We ran DFT-r2SCAN on CoGe2Ni3Si2 (Pm, monoclinic) (remark: doubtful: it includes the strain energy of another functional's geometry) and found that its enthalpy of formation is -0.3 eV per atom.

We ran r2SCAN+SOC on Br5Cl3NbTa (P1, triclinic) (remark: doubtful: it includes the strain energy of another functional's geometry) and found that its enthalpy of formation is -1.3 eV per atom.

When NbWTe4 (P-6m2) is calculated with WC (remark: doubtful: it includes the strain energy of another functional's geometry), the enthalpy of formation is -0.2 eV per atom.

When CsK2RbI2Br2 (I-4m2) is calculated with PBEsol+D3(BJ), the enthalpy of formation is -1.9 eV per atom.

When Mg2ZnCdCl8 (P-1) is calculated with r2SCAN+D3(BJ) (remark: doubtful: it includes the strain energy of another functional's geometry), the enthalpy of formation is -1.8 eV per atom.

We ran DFT (LDA) on CrSiTe3 (R-3, rhombohedral) (remark: doubtful: it includes the strain energy of another functional's geometry) and found that its enthalpy of formation is -0.1 eV per atom.

We ran vdW-DF-cx on NaO2Sb (C2/c, monoclinic) (remark: doubtful: it includes the strain energy of another functional's geometry) and found that its enthalpy of formation is -1.5 eV per atom.

When CdHgSeTe (P3m1, trigonal) is calculated with DFT-r2SCAN, the enthalpy of formation is -0.4 eV per atom.

We ran DFT (LDA) on MoS2Te2W (Cm, monoclinic) (remark: doubtful: it includes the strain energy of another functional's geometry) and found that its enthalpy of formation is -0.6 eV per atom.

When a free-standing 2D crystal of GaIn5SSe5 (Cm, monoclinic) (1 layer) is calculated with DFT (LDA) (remark: doubtful: it includes the strain energy of another functional's geometry), the enthalpy of formation is -0.5 eV per atom.

We ran DFT-PBEsol on NaTh3 (Pm-3m) and found that its enthalpy of formation is 0.4 eV per atom.

When Ba2CuO3 (Immm) is calculated with MACE-MPA-0 (machine-learned potential), the enthalpy of formation is -2.1 eV per atom.

We ran DFT (LDA) on Sc2AlGaO6 (scandium aluminum gallium oxide) (R3, rhombohedral) (remark: doubtful: it includes the strain energy of another functional's geometry) and found that its enthalpy of formation is -3.3 eV per atom.

We ran DFT-PBE on CNTaW (Cm, monoclinic) (remark: doubtful: it includes the strain energy of another functional's geometry) and found that its enthalpy of formation is -0.6 eV per atom.

We ran r2SCAN+rVV10 on TaZrS4 (tantalum zirconium sulfide) (P2/m, monoclinic) (remark: doubtful: it includes the strain energy of another functional's geometry) and found that its enthalpy of formation is -1.5 eV per atom.

We ran DFT-PBE on Hf2CoCuGe2 (hafnium cobalt copper germanide) (R3m, rhombohedral) (remark: doubtful: it includes the strain energy of another functional's geometry) and found that its enthalpy of formation is -0.5 eV per atom.

We ran DFT-PBEsol on EuGe3SiSr (Imm2, orthorhombic) and found that its enthalpy of formation is -0.5 eV per atom.

We ran DFT-PBEsol on GaS (gallium sulfide) (Pnnm, orthorhombic) and found that its enthalpy of formation is -0.6 eV per atom. In experiments on GaS (P63/mmc), the formation enthalpy is -209.2 kJ/mol (298.15 K).

We ran DFT-PBE on Pb4STe3 (Pm-3m, cubic) and found that its enthalpy of formation is -0.4 eV per atom.

When GeInO7ScSi (P1, triclinic) is calculated with SevenNet-l3i5 (machine-learned potential), the enthalpy of formation is -2.4 eV per atom.

When In2GaAl3N6 (indium gallium aluminum nitride) (P31m, trigonal) is calculated with DFT (LDA), the enthalpy of formation is -1.0 eV per atom.

We ran MACE-MPA-0 (machine-learned potential) on CMgSSn (R3m, rhombohedral) and found that its enthalpy of formation is 0.2 eV per atom.

When Na5Li3F8 (sodium lithium fluoride) (I4/mmm, tetragonal) is calculated with SevenNet-0+D3(BJ) (machine-learned potential), the enthalpy of formation is -2.8 eV per atom.

When Ag5CuSn2 intermetallic (Pm, monoclinic) is calculated with optB86b-vdW (remark: doubtful: it includes the strain energy of another functional's geometry), the enthalpy of formation is 0.0 eV per atom.